r2SCAN predicts that the (100) face of Al2O3 in P-1 has a γ_surf of 1.82 J m⁻². Experimentally, Al2O3 (phase not stated) has a mean surface energy of 0.905 J/m² (face).
r2SCAN+rVV10 predicts that the (011) face of CsCd2F5·2H2O in Immm has a γ_surf of 0.45 J m⁻².
r2SCAN+rVV10 predicts that the (11-20) face of Rh2SbTe in P-6m2 has a γ_surf of 1.03 J m⁻².
r2SCAN predicts that the (20-23) surface of BaCuSi in P63/mmc has a γ_surf of 0.73 J m⁻².
r2SCAN+rVV10 predicts that the (0001) face of KSbTe2Y2 in P-3m1 has a γ_surf of 0.53 J m⁻².
r2SCAN gives the (0001) face of AlAs2CuF2La4 in P63/mmc a γ_surf of 0.56 J m⁻².
r2SCAN gives the (0001) surface of LiTiW3Si8N16 in R3m a γ_surf of 0.26 J m⁻².
PBEsol gives the (10-10) surface of Y6PtCu23Zn6 in P3m1 a γ_surf of 1.65 J m⁻².